Simulation summary

At the rev-vdW-DF2 level, AlHI(ads) on NiAl(100) with Al termination (remark: some starts fell apart, so it may be short-lived) shows a shortest aluminum-aluminum bond from adsorbate to surface of 2.68 Å, a minimum adsorbate–surface H–Al distance of 1.70 Å, an aluminum–hydrogen bond length in the adsorbate of 1.79 Å and an aluminum–iodine bond length in the adsorbate of 2.52 Å.